Computed values

PtRhSb6 (C2/m) / r²SCAN+rVV10 / density of states at the Fermi level: 0.51 per eV per atom
NiSiTe (Pca21) / r²SCAN / interband part of Im ε(ω) at a photon energy of 3 eV: 28 / interband part of Im ε(ω) at a photon energy of 5 eV: 9.2
Ca3Rh3Zn (Cmcm) / r²SCAN / interband part of Im ε(ω) at a photon energy of 0.5 eV: 36 / interband part of Im ε(ω) at a photon energy of 0.75 eV: 38 / interband part of Im ε(ω) at a photon energy of 1 eV: 28 / interband part of Im ε(ω) at a photon energy of 1.25 eV: 29 / interband part of Im ε(ω) at a photon energy of 1.5 eV: 26 / interband part of Im ε(ω) at a photon energy of 2 eV: 18
Al4Ga3PdCa2 (P-4m2) / r²SCAN / occupation n_4d per Pd atom: 9.4 / occupied Pd 4d band centre relative to EF: -3.57 eV / occupation n_4s per Ga atom: 1.1 / occupied Ga 4s band centre relative to EF: -6.99 eV / occupation n_4p per Ga atom: 2.6 / occupied Ga 4p band centre relative to EF: -3.10 eV
Pt6FeV (P4/mmm) / r²SCAN / vanadium site moment: 1.49 Bohr magnetons / iron site moment: 3.61 Bohr magnetons
C14H11FN2OS (P-1) / r²SCAN+rVV10 / average QTAIM charge of C: 0.20 e / average QTAIM charge of H: 0.16 e / average QTAIM charge of O: -1.21 e / average QTAIM charge of N: -1.32 e / average QTAIM charge of S: 0.02 e / average QTAIM charge of F: -0.70 e
In8RhSc2 (P4/mmm) / r²SCAN / plasma energy ħω_p: 4.54 eV / rms electron group velocity at EF: 7.14 ×10⁵ m/s / ρ0λ product: 18.0 ×10⁻¹⁶ Ω m² / smallest principal plasma frequency: 3.53 eV / largest principal value of ωp: 4.96 eV / ρ0λ along the best axis: 15.4 ×10⁻¹⁶ Ω m²
LiNiZnGa (F-43m) / r²SCAN / shortest Li–Ga bond length: 2.52 angstrom / shortest Li–Zn bond length: 2.52 angstrom / shortest Ni–Zn bond length: 2.52 angstrom
W3V2Ta3 (Immm) / r²SCAN / EFG tensor eigenvalue Vzz for V: -1.38 ×10²¹ V/m² / η of the EFG at V: 0.78 / absolute value of eQV_zz/h at the vanadium nucleus: 1.74 MHz / max. NQR freq. (V): 0.349 MHz
ScCoTlF6 (C2/m) / r²SCAN+U / hole eff. mass (b direction): 4.5 m_e
GaAu4Ba2Si3 (P-4m2) / r²SCAN / formation energy: -0.5 eV atom⁻¹
BiF3 (Imm2) / r²SCAN+rVV10 / occupation n_6s per Bi atom: 1.8 / occupied Bi 6s band center relative to the valence band maximum: -6.79 eV / occupation n_6p per Bi atom: 1.0 / occupied Bi 6p band center relative to the valence band maximum: -3.53 eV / occupation n_2p per F atom: 5.6 / occupied F 2p band center relative to the valence band maximum: -2.31 eV